crystal & space group & system & method & remark & ionization potential [eV] & observed \\
\hline
MgCd$_3$S$_2$Se$_2$(010) & Cm & 4.2 Å slab & DFT-PBE & - & 6.0 & - \\
HgZnSSe(11$\bar{2}$0) & P3m1 & 10.1 Å slab & rSCAN & - & 5.9 & - \\
ordered MgS$_{0.25}$Se$_{0.75}$(11$\bar{2}$0) & P$\bar{6}$m2 & 6.7 Å slab & DFT (LDA) & - & 5.7 & - \\
brucite (MgH$_2$O$_2$) & - & 2D sheet, 3 monolayers & r2SCAN+D4 & - & 4.7 & - \\
cubic diamond (carbon) & - & (111) face, 12.3-Å-thick slab passivated with hydrogen & DFT-PBEsol & - & 3.5 & - \\
BiSbSeTe$_2$ & C2/m & 2D sheet, 2 monolayers & HSE06@PBE & - & 5.0 & - \\
Sr$_2$TiSnO$_6$(100) & I4/m & 5.7 Å slab & WC & - & 5.2 & - \\
ordered Hf$_{0.5}$Ti$_{0.5}$O$_2$(100) & C2/m & 15.0 Å slab & WC & - & 5.8 & - \\
Hf2S3Se & - & sheet & DFT (r2SCAN) & - & 6.4 & - \\
NiClBr & R3m & 2D sheet, thickness 1 layer & PBE+D2 & doubtful & 5.9 & - \\
In$_3$P$_2$As(11$\bar{2}$0) & P3m1 & 8.5 Å slab & DFT-PBE & - & 5.1 & - \\
aluminum nitride(110) & Fm$\bar{3}$m & 11.5 Å slab & PBE+D4 & - & 4.5 & AlN (P63mc): ionisation energy 9.5 eV (air-exposed epitaxial film, unchanged after sputter and anneal, synchrotron ARUPS) \\